compound & system & theory & remark & density of states at the Fermi level in cation plane 1 [per eV per cation] & density of states at the Fermi level in cation plane 2 [per eV per cation] & density of states at the Fermi level in cation plane 3 [per eV per cation] & density of states at the Fermi level in cation plane 4 [per eV per cation] \\
\hline
short-circuited Ru(0001)/Hf$_{0.5}$Zr$_{0.5}$O$_{2}$(100)/Ru(0001) capacitor with a tetragonal (P42/nmc) film & 8 cation planes thick, ordered alloy, clamped to the polar phase's lattice, pseudocubic indices, fourfold axis in the plane along the polar phase's long axis, hcp Ru strained to fit the film, abrupt single-domain model, planes counted from an interface, mean of both sides & r²SCAN+rVV10 & not checked against measurements; the electrode is strained by up to 5.9% & 0.11 & 0.0053 & 0.00044 & 3.7e-05 \\